DFT results

Compound; Symmetry; Theory; Remark; Theoretical band gap [eV]; expt.
trigonal Ca2TiF6; P-3m1; HSE06; -; 3.2; -
cubic Sc3Bi; Pm-3m; r2SCAN; -; 0.0; -
orthorhombic CaP2O3N2; Pmc21; PBE; -; 5.1; -
Ta3I6Br; I4/m; HSE06; -; 1.4; -
Tm5Al3; I4/mcm; r2SCAN; 4f levels left out; 0.0; -
rhombohedral ZrTiNi6; R-3m; r2SCAN; -; 0.0; -
monoclinic LTB (Li2B4O7); C2; HSE06; -; 6.8; Li2B4O7 (I41cd): optical gap = 7.3 eV (absorption edge)
SrOsSiO5; C2/c; r2SCAN; -; 0.7; -
hexagonal CsNbSe3; P63mc; HSEsol; -; 0.5; -
trigonal silver hexathiohypodiphosphate (Ag2PS3); P-31m; r²SCANh; -; 1.1; -
tetragonal LaPtAuSi2; I4mm; r2SCAN; -; 0.0; -
tetragonal EuIr2P2; P4/nmm; r2SCAN; -; 0.0; -
monoclinic Ba2NdTaO6; C2/m; HSE06; 4f levels left out; 5.2; -
triclinic bismuth triazide (Bi(N3)3); P-1; HSE06; -; 3.0; -
Os2SbAsTe2; P-1; HSE06; -; 1.6; -
rhombohedral LiAl2NbO6; R3; r²SCANh; -; 5.1; -
rhombohedral Ba3Sc4O9; R-3m; HSE06; -; 5.0; -
orthorhombic Cd3BeS4; Pmn21; HSE06; -; 2.8; -
orthorhombic FeGaCrO6; I212121; PBE; -; 0.5; -
monoclinic PbCdS2; Cm; r2SCAN; -; 1.7; -
CoP4O11; P21/c; r²SCAN+U; -; 3.8; -
monoclinic TlBa2NbO6; C2/m; DD-r²SCANH with spin-orbit coupling; -; 4.1; -
cubic HfMnNi2; Fm-3m; r2SCAN; -; 0.0; -
Ba(OH)Cl·2H2O; P4/nmm; HSE06; -; 6.7; -
tetragonal TlV2O5; P4/n; HSE06; -; 3.1; -
monoclinic Be2H2(NH2)Br; C2; HSE06; -; 6.1; -
monoclinic Tl3TmTe6; Cm; HSE06; 4f levels left out; 0.3; -
tetragonal LiSiBO4; I-4; DD-r²SCANH; -; 11.0; -
rhombohedral LiLuHgTe3; R3m; r²SCAN+rVV10; -; 0.8; -
tetragonal Ca2TiO4; I4/mmm; HSE06; -; 3.4; -
rhombohedral cesium heptafluorotungstate(VI) (CsWF7); R3m; PBE0; -; 7.3; -
orthorhombic NaAgS; Cmcm; HSEsol; -; 2.6; -